RPBE on rescaled PBEsol geometries run on cubic Mo (molybdenum) (Im-3m), [1-11]-oriented step edge on the (110) face, obtained from the unreconstructed stepped (6 5 -1) surface with single-layer steps and 14.1 Å terraces (remark: such dipoles came out smaller than the few measured ones) finished: step-edge dipole p_step per unit cell along the step (positive if the work function drops) = 0.152 D
rev-vdW-DF2//r2SCAN+rVV10 run on H-covered GaN(0001)-2×2 with N adatoms, neutral Mg atom on Ga's site, 1.05 nm² cell (remark: r2SCAN+rVV10 missed its lab check; the polar slab has an unscreened field) finished: E_seg (atomic layer 5 → 3, negative if favorable) = -0.52 eV
HISS run on F-terminated Ge dangling bond (Ge2O≡Ge-F) near the HfO2/Ge(001) interface, d = 0.3 Å into Ge, interface 2: lower Ge(001)/HfO2 (remark: one site in one model; shallow levels aren't counted; a lower structure may be missing) finished: stable defect charge state q from VBM to CBM of Ge = 0.00 e
HSE06 on r2SCAN geometries run on low-density non-crystalline InGaZnO4 (mass density 5.53 g/cm³), O atom (bonded to 1 In and 2 Zn; 3.25 Å from the defect) at interstitial H (charge -1; as a hydroxyl; nearest metals Zn at 2.5 Å, Zn at 2.5 Å, In at 2.6 Å, Ga at 2.7 Å and Ga at 2.9 Å) (remark: such values missed their lab check; a learned potential made the glass; metals trap two of the electrons, and in HSE06 such forms are almost never as stable as charge +1) finished: NQCC C_Q for ¹⁷O = 3.15 MHz
RPBE-D3//r2SCAN+rVV10 run on benzene adsorbed on amorphous SiO2 with 4.1 F per nm², non-dissociative adsorption, θ = 0.69 nm⁻² (remark: not checked against measurements; one small patch, and a learned potential made the glass; the surface is metastable, as it has a lower form) finished: adsorption energy (negative if bound) = -0.48 eV
r2SCAN+rVV10//rev-vdW-DF2 run on the reaction Ti(CH3CH(CH3)O)(NH)* → Ti(CH3CH(CH3)O)* + NH* on N/Ti-terminated TiN(100) (remark: this method puts whole depositions too far uphill) finished: ΔE of reaction with adsorbates at infinite separation = 2.37 eV
r2SCAN+rVV10 run on amorphous Ta2O5 film surface with an areal OH density of 4.7/nm², reaction O-H* + RuCp2 → O-Ru(C5H5)* + CpH (RuCp2 = bis(cyclopentadienyl)ruthenium), in-plane cell area 1.27 nm² (remark: one patch of a glass that a learned potential made; the slab has a lower form) finished: dTS(H–C) of the bond formed in the reaction = 1.11 Å, dTS(Ru–O) of the bond formed in the reaction = 2.96 Å, dTS(O–H) of the bond cleaved in the reaction = 2.07 Å, smallest of the 5 scissile ruthenium–carbon bond distances at the transition state = 2.19 Å, longest of the 5 scissile Ru–C bond lengths in the TS geometry = 2.43 Å, lower bound on the imaginary frequency of the transition state = 70 1/cm
ωB97M-V//ωB97X-D3(BJ) run on gas-phase dissociation InMe(NH2)2⁺ → InMe(NH2)⁺ + NH2 (remark: not checked against measurements; a structure keeps a stray imaginary mode) finished: E_diss at 0 K = 1.20 eV
rev-vdW-DF2 run on Si2 adsorbed on C54-TiSi2(111) with Si termination finished: Bader charge on the adsorbate (net) = -0.43 e, work-function difference between the surface with and without the adsorbate, one adsorbate per 1.36 nm² = 0.04 eV, upper end of the adsorbate's harmonic vibrational spectrum = 426 1/cm
r2SCAN run on hexagonal Hf2PbC (hafnium lead carbide) (P63/mmc) (remark: not checked against measurements) finished: ρλ along the a axis at constant λ = 9.97 ×10⁻¹⁶ Ω m², c-axis ρ₀λ figure of merit in the constant-mean-free-path approximation = 38.2 ×10⁻¹⁶ Ω m², direction-averaged ρ₀λ product (constant mean free path approximation) = 13.2 ×10⁻¹⁶ Ω m²
r2SCAN+rVV10 run on fluorinated silica glass (SiOF) at 7 at.% F (simulated as Si36F8O68), one Ar atom, diffusion bottleneck of a single cell, in an Si7O7 ring, centered 2.01 Å from the closest atom of the guest-free glass, closest contact d(Ar–O) = 2.72 Å (remark: the glass is a bond-switching model) finished: distance covered in the barrier-crossing hop = 5.3 Å, max. net displacement of a matrix atom in the diffusion jump = 0.4 Å, diffusion barrier of that individual hop from its less stable site, with coarser settings = 0.38 eV, diffusion barrier of that individual hop from its more stable site, with coarser settings = 1.07 eV
LAK with a full core hole on r2SCAN geometries run on In2O3 in the amorphous phase, O atom (neighbours In at 2.08 Å (which has 5 O), In at 2.11 Å (5 O), In at 2.19 Å (6 O)), pristine structure from quench run 2, 1 eV line broadening, absolute energy scale set by the measured peak of ZnO (remark: not checked against measurements; a learned potential made the glass) finished: O K-edge absorption cross section at the 1st of 5 peaks = 0.90 Mb, O K-edge XANES peak height (absolute cross section, 2nd of 5 peaks) = 0.69 Mb, oxygen K-edge X-ray absorption cross section at peak 3 of 5 = 0.58 Mb, cross section at the 4th of 5 maxima in the O K-edge XANES = 0.40 Mb, cross section at the 5th of 5 maxima in the O K-edge XANES = 0.42 Mb
HSE06 + Boltzmann transport with a constant mean free path run on hexagonal PbNb3S6 (P63/mcm), r²SCAN geometry (remark: the same calculation in r2SCAN missed its lab check; so anisotropic that a polycrystal's value can lie far from the mean; numerically unsure, as it hardly conducts in one direction) finished: 295 K ordinary Hall coeff. (low field, B along a, − for electrons, + for holes) = 8.79 ×10⁻¹⁰ m³/C, ordinary Hall resistivity per unit field ρH/B at 295 K for weak B along c (negative for electron-like conduction) = 16.4 ×10⁻¹⁰ m³/C, direction-averaged ordinary low-field Hall coefficient RH at 295 K (negative for electrons) = 11.3 ×10⁻¹⁰ m³/C
scalar-relativistic CCSD(T) run on pair of neutral La atoms in vacuum, lowest-energy state found, with respect to the isolated atoms (remark: not checked against measurements) finished: interaction potential at an internuclear distance of 0.8 Å = 795.3 eV, interaction potential at an internuclear distance of 0.9 Å = 508.9 eV, interaction potential at an internuclear distance of 1 Å = 340.1 eV, interaction potential at an internuclear distance of 1.1 Å = 235.9 eV, interaction potential at an internuclear distance of 1.2 Å = 166.6 eV, interaction potential at an internuclear distance of 1.4 Å = 83.77 eV
r2SCAN on HSE06 geometries run on wurtzite AlN (P63mc), Al on N's site, charge +3, spin 1/2, about C1 symmetry, nucleus: Al with 4 N at 1.87 to 1.91 Å, 4.68 Å from the atom with the most spin (remark: this charge is never the stable one; the isotropic part lacks core polarization) finished: isotropic component of the aluminum-27 hyperfine interaction = 25.4 MHz, ²⁷Al anisotropic hyperfine constant b (A∥ = a + 2b) = 2.04 MHz
r2SCAN run on 4H-carborundum (P63mc), point defect Zn_{C}, 4H phase, h site of the C sublattice, +1 charge state, spin moment 3 μB finished: Zn off-centering distance d_off = 0.01 Å